DFT results

| crystal | space group | case | method | remark | result | measured |
|---|---|---|---|---|---|---|
| K₃ClI₂ | P-3m1 | -2.4% biaxial strain in the (11-20) plane | LAK | - | computed band-gap energy 4.3 eV | - |
| CdMgW₂O₈ | P2 | - | SevenNet-l3i5 (machine-learned potential) | - | volume per atom 12 A^3/atom | - |
| Li₃Cd | Fm-3m | -0.75% uniaxial strain along [111] | PBEsol | - | volume per atom 18 A^3/atom | - |
| TiAuLi₂ | P4/mmm | on the lattice of TiAuCu2 | PBE | - | net magnetic moment μ 0.3 μB per atom | - |
| zinc tin nitride | R3m | - | SevenNet-l3i5 (machine-learned potential) | without LO-TO splitting | ω_max(Γ) 609 cm⁻¹ | - |
| löllingite-type ruthenium diarsenide | - | +1% biaxial strain in the (001) plane | SevenNet-l3i5+D3(BJ) (machine-learned potential) | - | lowest optical phonon frequency at Γ (imaginary shown as negative) 84.17 cm⁻¹ | - |
| Zn₂SeTe | Pmn2₁ | - | PBEsol | - | lowest optical phonon frequency at Γ (imaginary shown as negative) 42.35 cm⁻¹ | - |
| KNaH₂ | P4/mmm | - | BLYP+D3(BJ) | - | lowest optical phonon frequency at Γ (imaginary shown as negative) 84.38 cm⁻¹ | - |
| LaBi₂FeO₆ | R3 | at 15 GPa | LDA | - | computed band-gap energy 1.0 eV | - |
| hafnium(IV) oxide | P4₂/nmc | +1.5% biaxial strain in the (001) plane | HSE06@PBE | - | computed band-gap energy 6.3 eV | HfO2 (phase not stated): band gap = 5.6 eV (approximate, gate dielectric) |
| Mn₂FePtCu₄ | Pmm2 | - | MACE-MPA-0 (machine-learned potential) | - | bulk modulus K 146 GPa | - |
| MgZn₅O₆ | P3m1 | -2% biaxial strain in the (0001) plane | PBEsol | - | perpendicular strain ε⊥ along the (0001) normal 2.023 % | - |
| FeCoPtNi | Pmmm | -1% uniaxial strain along [010] | PBE | doubtful | mean magnitude of the group velocity on the Fermi surface 3.513 10⁵ m/s | - |
| NbTi₃O₈ | C2/m | -2.4% biaxial strain in the (001) plane | PET-MAD-S 1.6 (machine-learned potential) | - | volume per atom 11 A^3/atom | - |
| BaSrRu₂O₆ | Imm2 | - | PBEsol | - | net magnetic moment μ 0.3 μB per atom | - |
| Ta₂Cr₃CN₄ | Amm2 | - | PET-OMat-S (machine-learned potential) | - | E_f -0.6 eV/atom | - |
| B3NPAs | P3m1 | - | PBE | - | volume per atom 11 A^3/atom | - |
| ZrPtAs₂Cl₂ | P2/m | - | r2SCAN+D3(BJ) | - | shortest Cl nearest-neighbour distance 2.483 Å; d_max from Cl to its first coordination shell 2.564 Å | - |
| B2 NiMn | - | - | PET-OMat-S (machine-learned potential) | - | shear modulus (VRH average) 49.28 GPa; VRH Young's modulus 134.2 GPa; second-order elastic constant C11 184.1 GPa; second-order elastic constant C12 151.1 GPa; second-order elastic constant C44 98.37 GPa; Voigt-Reuss-Hill Poisson ratio ν_VRH 0.362 | - |
| Pb2CaMoO6 | Fm-3m | - | r2SCAN | - | volume per atom 14 A^3/atom | - |
| tetragonal zirconium(IV) oxide | - | +1% uniaxial strain along [001] | HSE06@PBE | - | computed band-gap energy 6.1 eV | unstrained ZrO2 (tetragonal, P42/nmc): band gap = 5.8 eV |
| Al₂NP | P-4m2 | - | PBE | - | conduction-band effective mass 0.34 m_0 | - |
| double perovskite strontium zinc tungstate | P2₁/c | +1.5% uniaxial strain along [010], other dimensions held | PBEsol | doubtful | orientationally averaged effective hole mass (harmonic average) 0.892 m_0 | - |
| Y2Bi2SbCl | P3m1 | - | r2SCAN+D3(BJ) | - | electronic density of states near the Fermi level (within about 0.4 eV) 0.670 states/eV per atom | - |